Formula; Symmetry; Method; Result
V5MnRu6; Cmmm; DFT-r2SCAN; "vanadium 3d occupation number per atom 3.8; occupied V 3d band center relative to the Fermi level -2.80 eV; manganese 3d occupation number per atom 5.5; occupied Mn 3d band center relative to the Fermi level -3.11 eV; ruthenium 4d occupation number per atom 7.3; occupied Ru 4d band center relative to the Fermi level -3.47 eV"
Na2MnGe2S6; Cc; DFT-r2SCAN; "manganese 3d occupation number per atom 5.3; occupied Mn 3d band center relative to the valence band maximum -2.16 eV; germanium 4s occupation number per atom 1.2; occupied Ge 4s band center relative to the valence band maximum -10.24 eV; germanium 4p occupation number per atom 2.2; sulfur 3p occupation number per atom 4.8"
Zr3Pd4Ge2Si2; Immm; DFT-r2SCAN; "zirconium 4d occupation number per atom 3.0; occupied Zr 4d band center relative to the Fermi level -2.66 eV; palladium 4d occupation number per atom 9.2; occupied Pd 4d band center relative to the Fermi level -4.30 eV; germanium 4s occupation number per atom 1.3; occupied Ge 4s band center relative to the Fermi level -9.54 eV"
KCaCo2Cl8; P-1; r2SCAN+U+rVV10; "potassium 3p occupation number per atom 6.0; occupied K 3p band center relative to the valence band maximum -12.09 eV; cobalt 3d occupation number per atom 7.1; occupied Co 3d band center relative to the valence band maximum -3.49 eV; chlorine 3p occupation number per atom 5.6; occupied Cl 3p band center relative to the valence band maximum -1.88 eV"
Ru2Re(NH3)10Cl10; C2/m; r2SCAN+rVV10; "ruthenium 4d occupation number per atom 6.5; occupied Ru 4d band center relative to the valence band maximum -1.92 eV; rhenium 5d occupation number per atom 4.9; occupied Re 5d band center relative to the valence band maximum -3.68 eV; nitrogen 2p occupation number per atom 4.2; occupied N 2p band center relative to the valence band maximum -6.81 eV"
C8H7N3S2; P212121; r2SCAN+rVV10; "carbon 2p occupation number per atom 2.5; occupied C 2p band center relative to the valence band maximum -5.57 eV; hydrogen 1s occupation number per atom 0.6; occupied H 1s band center relative to the valence band maximum -7.04 eV; nitrogen 2p occupation number per atom 3.6; occupied N 2p band center relative to the valence band maximum -6.34 eV"
C15H16N4O; P-1; r2SCAN+rVV10; "nitrogen 2p occupation number per atom 3.2; occupied N 2p band center relative to the valence band maximum -4.78 eV"
Rb4KCu3F12; I4/mmm; DFT-r2SCAN; "rubidium 4p occupation number per atom 6.0; occupied Rb 4p band center relative to the valence band maximum -8.59 eV; potassium 3p occupation number per atom 5.9; occupied K 3p band center relative to the valence band maximum -11.00 eV; copper 3d occupation number per atom 9.0; occupied Cu 3d band center relative to the valence band maximum -2.61 eV"
Sr2YPt4In3; P-4m2; DFT-r2SCAN; "yttrium 4d occupation number per atom 2.0; occupied Y 4d band center relative to the Fermi level -2.68 eV; platinum 5d occupation number per atom 9.2; occupied Pt 5d band center relative to the Fermi level -3.12 eV; indium 5s occupation number per atom 1.3; occupied In 5s band center relative to the Fermi level -5.90 eV"
EuB2S4; P21/c; DFT-r2SCAN; "europium 5d occupation number per atom 1.2; europium 4f occupation number per atom 7.0; occupied Eu 4f band center relative to the valence band maximum -0.08 eV; boron 2p occupation number per atom 2.3; sulfur 3p occupation number per atom 4.4; occupied S 3p band center relative to the valence band maximum -4.79 eV"
TmPtAl; Pnma; DFT-r2SCAN; "thulium 5d occupation number per atom 2.1; occupied Tm 5d band center relative to the Fermi level -3.02 eV; platinum 5d occupation number per atom 9.0; occupied Pt 5d band center relative to the Fermi level -4.14 eV; aluminum 3p occupation number per atom 2.3; occupied Al 3p band center relative to the Fermi level -3.32 eV"
RbCoTiS3; P21/m; DFT-r2SCAN; "sulfur 3p occupation number per atom 4.8; occupied S 3p band center relative to the valence band maximum -3.62 eV"